We ran r2SCAN on Zr2CoRhSb2 [Pm] and found that its electron effective mass is 1.90 m_e.